Computed values

Calculations on an O atom (bonded to 2 In, 1 Ga and 1 Zn; 3.78 Å from the defect) at interstitial H (charge -1; as a hydroxyl; nearest metals Zn at 2.4 Å, Zn at 2.4 Å, Zn at 2.5 Å, Zn at 2.5 Å and Ga at 2.6 Å) in amorphous InGaZnO4 of low density (4.75 g/cm³) with LAK on r2SCAN geometries (remark: such values missed their lab check; a learned potential made the glass; it may ionize in a larger cell; metals trap two of the electrons, and in HSE06 such forms are almost never as stable as charge +1; the sign means little, as η is near 1) yield a nuclear quadrupole coupling constant C_Q of ¹⁷O of 3.67 MHz.